Within r2SCAN, alpha-titanium (space group #194) (+1% (10-10) biaxial strain) is found to have a ρ(300 K) of 48 μΩ·cm. As measured, unstrained Ti (hcp, P63/mmc) has a resistivity of 43 μΩ cm (273 K).